First-principles data

- Li2TiN2 [P-3m1], +1.2% uniaxial strain along [1-100]: LDA+U lowest q = 0 optical phonon frequency ν_opt (minus sign if imaginary) 199.7 cm⁻¹, ε_∞ (isotropic average) 8.566, n_avg (long-wavelength limit, mean over directions) 2.927
- GaPO₄ [No. 82], +1% strain applied along the [110] axis: PBEsol energy difference ΔE with respect to the unstrained lattice 0.087 meV atom⁻¹, tension-positive uniaxial stress 0.342 GPa
- Au₂AgCu [No. 65]: HSE06 lowest q = 0 optical phonon frequency ν_opt (minus sign if imaginary) 43.69 cm⁻¹
- CaPtSiGe₂ [No. 107], (110) biaxial strain, ε = -1.2%: r2SCAN strain component in the direction normal to (110) 1.471 %
- MgNi₃Ag₂ [No. 164]: HSE06 N(E) within ~0.2 eV of E_F 0.243 states/eV per atom, Voigt–Reuss–Hill shear modulus 38.64 GPa, aggregate Young's modulus Y (VRH) 104.8 GPa, C11 209.6 GPa, C12 88.53 GPa, C13 67.20 GPa
- TaV₂CN₂ [No. 8]: PBEsol (remark: without LO-TO splitting) highest Γ-point phonon frequency 745 cm⁻¹
- ZrNbNiSi₃ [No. 38]: PET-OMat-S (machine-learned potential) bulk modulus 136 GPa
- MgHgTe₂ [No. 31]: TASK hole eff. mass (directional harmonic avg.) 0.425 m0
- BeHg4Se5 [I-4], -1% biaxial strain in the (001) plane: r2SCAN (remark: without LO-TO splitting) highest Γ-point phonon frequency 441 cm⁻¹
- Nb₄Rh₄SbP₃ [No. 215]: PBEsol bulk modulus 190 GPa
- In₆PAs₅ [No. 115]: r2SCAN+D3(BJ)-ATM enthalpy of formation -0.37 eV/atom
- CaCdAl₈O₁₄ [No. 5], +1.5% strain applied along the [010] axis: vdW-DF3-opt2 V/N 12.6 Å^3/atom